DFT results

According to DFT-r2SCAN, stannite Cu2ZnSiTe4 [I-42m] has a volume per atom of 26.6 Å^3/atom.
According to DFT-r2SCAN, burnt lime (-0.8% uniaxial strain parallel to [110]) has a strain energy of 0.549 meV/atom and a uniaxial stress (+ tensile, − compressive) of -1.604 GPa.
According to DFT-HSE06, La<sub>2</sub>Rh<sub>4</sub>NiPdB<sub>2</sub> [I4/mmm, no. 139] (-1.5% uniaxial strain parallel to [001]) has an electronic density of states near the Fermi level (within about 0.2 eV) of 0.111 states/eV per atom, a strain energy of 2.355 meV/atom and a uniaxial stress (+ tensile, − compressive) of -3.407 GPa.
According to DFT-r2SCAN, SrCa<sub>2</sub>Ga [P4mm, no. 99] has an intrinsic resistivity at 300 K of 33.1 μΩ cm.
According to BEEF-vdW, Ba<sub>2</sub>Ag [I4/mmm, no. 139] has a bulk resistivity × MFP, basal plane of 18.56 10⁻¹⁶ Ω m² and a (ρλ)_c of 22.66 10⁻¹⁶ Ω m².
According to DFT-PBEsol, IrSbP [P2<sub>1</sub>/c, no. 14] (under biaxial strain of +3% in the (001) plane, other dimensions fixed) (remark: doubtful) has an ε<sub>∞</sub> (isotropic average) of 21.79 and a direction-averaged n(0) of 4.668.
At the SevenNet-l3i5 (machine-learned potential) level, Ta2WMoP4 [P-6m2, No. 187] shows an elastic constant C<sub>44</sub> of 144.3 GPa, a Poisson's ratio ν<sub>H</sub> in the Hill approximation of 0.315, a longitudinal sound speed in the polycrystalline material of 6.124 km s⁻¹, an aggregate shear-wave velocity V<sub>S</sub> of 3.183 km s⁻¹ and an elastic Debye temperature θ<sub>D</sub> of 426.5 K.
According to MACE-MPA-0 (machine-learned potential), In<sub>2</sub>Al<sub>4</sub>N<sub>3</sub>P<sub>3</sub> [P3m1, no. 156] has a frequency of the lowest Γ-point optical mode (negative values denote imaginary frequencies) of 49.57 cm-1.
According to DFT-PBEsol, NbIr<sub>3</sub> [P6<sub>3</sub>/mmc, no. 194] has a formation energy per atom of -0.63 eV per atom.
At the DFT-r2SCAN level, Ta<sub>3</sub>Nb<sub>2</sub>Mo [Cmmm, no. 65] shows a crystal density of 13.01 g/cc, a mean nearest-neighbour distance of 2.764 angstrom, a lattice constant a of 3.275 angstrom, a length of lattice vector b of 13.72 angstrom, a c lattice constant of 4.686 angstrom and a mean bond length at the Nb site for 8-fold coordination of 2.829 angstrom.
At the PET-OMat-S (machine-learned potential) level, NbMo3V8 [P-4m2] shows a formation energy per atom of -0.02 eV per atom.
At the DFT (LDA) level, Mo<sub>4</sub>RuAlN<sub>2</sub> [P-6m2, no. 187] (lattice fixed to that of Ti<sub>4</sub>RuAlN<sub>2</sub>) shows an electronic density of states near the Fermi level (within about 0.2 eV) of 0.854 states/eV per atom.